1. gas-phase reaction Al(CH2CHCH2)(CH3)2 → AlH(CH3)2 + CH2CCH2: r2SCAN+rVV10//PBE0-D3(BJ) (remark: the same calculation in ωB97M-V missed its lab check) reaction enthalpy at 298 K 183.8 kJ/mol
2. bare W(110) slab, reaction Mo(NMe2)4 → C8H23MoN4* + H* (by C-H scission; Mo(NMe2)4 = tetrakis(dimethylamido)molybdenum) at a full inhibitor layer of (dimethylamino)trimethylsilane (bound by SiMe3(NMe2) → SiC5H14N* + ½ H2; 2.0 per nm²), 1.48 nm² supercell, gas pressure 10 Pa: transition-state theory on r2SCAN+rVV10 (remark: not checked against measurements; an unconfirmed saddle; with estimated vibrations) Arrhenius activation energy of the reaction from the adsorbed state (250 °C) 1.29 eV, log10 of the prefactor of the reaction from the adsorbed state in s⁻¹ (250 °C) 8.6, log10 of the rate constant of the reaction from the adsorbed state in s⁻¹ (250 °C) -3.8, log10 of the reaction probability per collision (250 °C) -17.8
3. hydrogen-passivated silicon (110) surface outside the reaction site, reaction Si2H6(g) → SiH3* + SiH3* (dissociative adsorption) at two bonded surface atoms (bare Ge and bare Ge), in-plane supercell area 1.25 nm²: transition-state theory on HSE06-D3(BJ)//r2SCAN+rVV10 with a ωB97M-V cluster correction (remark: r2SCAN+rVV10 missed its lab check on barriers) log10 of the rate of crossing the barrier in s⁻¹ (from the gas at 1 Torr, per free site, 400 °C) -1.8, log10 of the rate of crossing the barrier in s⁻¹ (from the gas at 1 Torr, per free site, 600 °C) -1.0, log10 of the rate of crossing the barrier in s⁻¹ (from the gas at 1 Torr, per free site, 800 °C) -0.5, log10 of the rate of crossing the barrier in s⁻¹ (from the gas at 1 Torr, per free site, 1000 °C) -0.1, log10 of the rate constant of crossing the barrier in s⁻¹ (from the adsorbed state, 400 °C) 5.2, log10 of the rate constant of crossing the barrier in s⁻¹ (from the adsorbed state, 600 °C) 6.6
4. electron-induced loss of a singly charged fluorine cation from gas-phase FeF2 leaving neutral FeF and 2 free electrons: CCSD(T)//ωB97X-D3(BJ) (remark: not checked against measurements; a ground state's spin is unsure) thermochemical threshold energy at 0 K 23.11 eV
5. zinc-blende AlAs (space group F-43m), Cl on As's site, charge +2, no free-carrier scattering, 1e20 defects/cm³: r2SCAN + T-matrix and Boltzmann transport (remark: this method missed its lab check on dopants that give free carriers; the defect's scattering is probably a little low; rough, as an atom is too loosely held to be harmonic) mean phonon-defect scattering rate from the force-constant change alone (0.5 THz) 14 ns⁻¹, mean phonon-defect scattering rate from the force-constant change alone (1 THz) 17 ns⁻¹, mean phonon-defect scattering rate from the force-constant change alone (1.5 THz) 22 ns⁻¹, mean phonon-defect scattering rate from the force-constant change alone (2 THz) 10 ns⁻¹, mean phonon-defect scattering rate from the force-constant change alone (3 THz) 36 ns⁻¹, mean phonon-defect scattering rate from the force-constant change alone (4 THz) 33 ns⁻¹
6. the fourth transition state in the aqueous cleavage of the Si-N bond of Si(NH2)F2-NH2 (a cluster model of silicon nitride) by F⁻, 3 further explicit waters, etchant at 1 mol/L, associative path; at this point: Si-F forms: ωB97M-V/SMD//B3LYP-D4 Si-N Wiberg bond order (bond to the leaving group) 0.46, intrinsic atomic orbital charge on the central Si 1.89 e, intrinsic atomic orbital charge on the leaving N -0.76 e, Si-F Wiberg bond order (forming bond) 0.16
7. imidazole adsorbed on hydroxylated anatase TiO2(001), with 4.7 terminal OH per nm², adsorbed without dissociation, 0.78/nm²: rev-vdW-DF2//r2SCAN+rVV10 (remark: not checked against measurements; the real surface's reconstruction is left out) adsorption energy (negative if bound) -1.02 eV
8. the gas-phase dissociative electron attachment e⁻ + CoH(CO)3 → Co(CO)3 + H⁻: PBE0-D3(BJ)//ωB97X-D3(BJ) (remark: not checked against measurements; the double hybrid and the other functionals disagree) thermochemical threshold energy at 0 K 1.57 eV
9. C (space group Fd-3m), F on C's site: G0W0@r2SCAN + r2SCAN relaxation energies (remark: a lower state may be missing; the host's gap may be too narrow; not converged with the cell's size; not checked against measurements) transition level above valence band (+1/0) 2.00 eV
10. subsurface interstitial O under the Al-terminated γ-TiAl(110) surface, indices of the four-atom cell, 1.5 O atoms/nm², most stable site 2.15 to 5 Å deep: rev-vdW-DF2 height of O above the clean surface's top atoms -5.51 Å, distance from O to the nearest Al 1.85 Å, distance from O to the nearest Ti 2.06 Å, Bader charge of O -1.59 e
11. an adatom of Hf on free-standing monolayer 2H-MoSe2: hybrid DFT (HSE06) (remark: such values missed their lab check) transition level above valence band (+2/+1) -0.14 eV, transition level below conduction band (+2/+1) 2.12 eV, transition level relative to the vacuum level (+2/+1) -5.86 eV
12. single K atom on freestanding monolayer 1H-MoS2 with one Mo and its six coordinating S atoms removed, transition state for permeation through the layer: r2SCAN+rVV10 distance from the sheet's mid-plane 0.00 Å, Bader charge of K 0.67 e, Hirshfeld moment of K 0.16 μB, net spin moment 5 μB, shortest K-Mo distance 3.18 Å, deformation energy of the sheet 0.16 eV
13. Zn grown pseudomorphically on Au(110): DFT (PBEsol) (remark: the same calculation in r2SCAN+rVV10 missed its lab check on wetting; includes a change of the substrate itself; a form with a torn or sheared substrate is lower) energy per atom to add monolayer 1 from the unstrained bulk metal (negative if it wets) -0.55 eV, change in surface energy from the first monolayer, against the bulk metal -0.74 J/m², binding energy per atom of the first monolayer against free atoms (positive if bound) 2.13 eV, energy per atom to bury the first monolayer under the substrate's top layer 0.03 eV
14. substitutional C at a lattice site 2.3 Å below the stepped Mo(321) surface, structural relaxation displaces carbon from the site: RPBE on rescaled rev-vdW-DF2 geometries (remark: the same calculation in rev-vdW-DF2 missed its lab check on pure metals; a host atom moved far off its site) substitution energy (C taken from gaseous CH4 minus 2 H2, Mo returned to solid Mo) 2.51 eV, segregation energy (from the like site 4.0 Å deep, negative if this site is favored) -1.49 eV
15. aqueous reaction HF + H10Si5 (SMILES [SiH2]1[SiH2][SiH2][SiH2][SiH2]1) → SiH2F(SiH2SiH2SiH2SiH3), 1 M undissociated species in pure water, implicit solvent only: PBE0-D3(BJ)/SMD//B3LYP-D4 (remark: checked against only a few measurements; the continuum hydrates HF too weakly) Gibbs energy of reaction at 25 °C -63.6 kJ/mol
16. gas-phase reaction W(NMe2)6 + H2O → W(NMe2)5(OH) + HNMe2: transition-state theory on ωB97M-V//PBE0-D3(BJ) (remark: not checked against measurements; the barrier from the reactants' complex may be much higher) log10 of the rate per molecule in s⁻¹ under 100 Pa of the co-reactant (200 °C) -19.9, log10 of the rate per molecule in s⁻¹ under 100 Pa of the co-reactant (300 °C) -16.1, log10 of the rate per molecule in s⁻¹ under 100 Pa of the co-reactant (400 °C) -13.4
17. wurtzite Al0.75Sc0.25N with 18.8% Zn on the cation sublattice compensated by V_N on 6.25% of N sites, relaxed lattice parameters and positions (zero stress), one Al27Sc12Zn9N45 SQS, no configurational averaging: DFT (PBEsol) (remark: the same calculation in r2SCAN+rVV10 missed its lab check) optical permittivity perpendicular to c 5.53, optical permittivity along c 5.96
18. the reaction cyclo[CH(SiH)CHCHCHCH]* → (Cp)* + SiH* on Ni/Si-terminated NiSi(010) (axes b < a < c): harmonic transition-state theory on optB88-vdW//rev-vdW-DF2 (remark: the same calculation in rev-vdW-DF2 missed its lab check on barriers) log10 of the forward rate constant in s⁻¹ (200 °C) 6.8, log10 of the forward rate constant in s⁻¹ (300 °C) 8.0, log10 of the forward rate constant in s⁻¹ (400 °C) 8.9, log10 of the backward rate constant in s⁻¹ (300 °C, per site at unit coverages) 6.1
19. AlMe2Cl adsorbed on β-Si3N4(0001) with 6.0 NH2 and 6.0 NH per nm², coverage 0.67 per nm², intact: rev-vdW-DF2//r2SCAN+rVV10 (remark: not checked against measurements) adsorption energy (against half a free [AlMe2Cl]2 molecule) -0.96 eV
20. wurtzite zinc(II) oxide, H-N pair (H_i–N_O), charge +1, spin 1/2, about Cs symmetry, nucleus: Zn with 3 O at 1.90 to 1.93 Å and 1 H at 2.09 Å, 2.76 Å from the atom with the most spin: r2SCAN on HSE06 geometries quadrupole coupling eQVzz/h of ⁶⁷Zn 52.4 MHz, net spin on the atom (in its Voronoi cell) 0.005 electrons
21. the gas-phase dissociation SiHClI → SiClI + H: CCSD(T)//ωB97X-D3(BJ) (remark: not checked against measurements) bond dissociation energy at 0 K 2.05 eV
22. dissociative attachment process e + RuOCl3 → O + RuCl3⁻ in the gas phase: PBE0-D3(BJ)//ωB97X-D3(BJ) (remark: not checked against measurements) thermochemical threshold energy at 0 K 0.42 eV
23. amorphous In-Ga-Zn oxide (In:Ga:Zn = 2:3:1), O atom (bonded to 2 Ga and 1 Zn; 3.85 Å from the defect) at an O vacancy holding two H (charge 0; as two H on metals; the missing O was bonded to 1 In and 2 Ga; nearest metals Ga at 1.8 Å, In at 2.1 Å, Ga at 2.5 Å, Zn at 3.3 Å and Ga at 3.4 Å): LAK on r2SCAN geometries (remark: such values missed their lab check; a learned potential made the glass) quadrupole coupling C_Q of ¹⁷O 5.05 MHz
24. bare Ru(0001) slab, reaction HfCl4 → HfCl3* + Cl* at a full inhibitor layer of N,N-dimethylaniline (bound by PhNMe2 → C8H10N* + ½ H2; 1.9 per nm²), less one molecule per cell,, 1.57 nm² supercell, gas pressure 10 Pa: transition-state theory on rev-vdW-DF2//r2SCAN+rVV10 (remark: not checked against measurements; from a constrained structure, not a true saddle; the product can fall back, so it assumes a further step that takes 1 s; with estimated vibrations) log10 of the net rate per site in s⁻¹, ignoring competing reactions (150 °C) -0.6, log10 of the net rate per site in s⁻¹, ignoring competing reactions (250 °C) -0.4, log10 of the net rate per site in s⁻¹, ignoring competing reactions (350 °C) -0.2
25. α-aluminium fluoride (space group R-3c, no. 167), Ru in an interstitial position (Ru_i): hybrid DFT (HSE06) (remark: a lower state may be missing; less sure for a partly filled d or f shell; the carriers may be the host's own; a charge may not be stable; the host's gap may be too narrow; the guest may have taken a host atom's site; this method missed its lab check) transition level above valence band (+4/+3) 0.73 eV, transition level below conduction band (+4/+3) 9.81 eV
26. amorphous InGaZnO4 generated with a cooling rate of 3 K/ps, O atom (bonded to 1 In, 1 Ga and 2 Zn; to 1 In and 2 Zn without the defect; 3.60 Å from the defect) at interstitial H (charge +1; as a hydroxyl; nearest metals Ga at 2.3 Å, Ga at 2.7 Å, In at 2.8 Å, Zn at 2.9 Å and In at 3.0 Å): DFT (r2SCAN) (remark: such values missed their lab check; a learned potential made the glass; includes a lasting rearrangement of the glass) quadrupole coupling C_Q of ¹⁷O 2.24 MHz, field-gradient asymmetry η 0.10
27. AlCl2I adsorbate on the Al/Ir-terminated IrAl(110) facet: r2SCAN+rVV10//rev-vdW-DF2 (remark: the same calculation in rev-vdW-DF2 missed its lab check on binding energies) harmonic free energy of adsorption at 10 Pa (200 °C) -1.70 eV, harmonic free energy of adsorption at 10 Pa (300 °C) -1.44 eV, harmonic free energy of adsorption at 10 Pa (400 °C) -1.18 eV
28. amorphous ternary oxide containing indium and gallium in a mole ratio of 2 to 1, In atom (bonded to 4 O; to 5 O without the defect; 3.42 Å from the defect) at interstitial H (charge +1; as a hydroxyl; nearest metals Ga at 2.3 Å, Ga at 2.5 Å, In at 2.7 Å, In at 3.1 Å and In at 3.3 Å): DFT (r2SCAN) (remark: not checked against measurements; a learned potential made the glass; includes a lasting rearrangement of the glass; without the cell's charged background, about 0.2 eV higher per unit of positive charge; with the core hole its sign may differ) initial-state In 1s binding-energy shift (relative to its element's mean in the defect-free film) 0.68 eV, initial-state In 1s binding-energy shift (relative to the same atom without the defect) 0.04 eV
29. interstitial Sb in a-SiN:H with 20 at.% H, q = 0, mean over supercells: DFT (r2SCAN) (remark: the glass is a bond-switching model) Bader charge of Sb (at the transition state of migration) 0.61 e, net spin moment (at the transition state of migration) 1 μB, distance from Sb to its nearest atom (at the transition state of migration) 2.17 Å, strain energy of the glass (at the transition state of migration) 4.34 eV
30. diamond cubic silicon, vanadium in an interstitial position, charge 0, spin 5/2, about Td symmetry, nucleus: Si with 4 Si at 2.36 Å, 6.09 Å from the atom with the most spin, mean of 24 alike: hybrid DFT (HSE06) (remark: the ground state is unsure; the isotropic part lacks core polarization) principal ²⁹Si hyperfine value (smallest in size) -1.89 MHz, principal ²⁹Si hyperfine value (middle in size) -2.00 MHz, principal ²⁹Si hyperfine value (largest in size) -2.36 MHz
31. the gas-phase dissociation Hf(EtCp)(NMe2) → Hf(EtCp) + NMe2: B2GP-PLYP-D3(BJ)//ωB97X-D3(BJ) (remark: not checked against measurements; spin-contaminated) bond dissociation energy at 0 K 3.98 eV
32. CuCl2 (bulk) (space group C2/m), etch reaction CuCl2(s) + CO(g) → CuCl2(CO)(g): rev-vdW-DF2//r2SCAN+rVV10 (remark: only r2SCAN+rVV10 has a lab check's verdict) overall reaction energy per atom removed 0.93 eV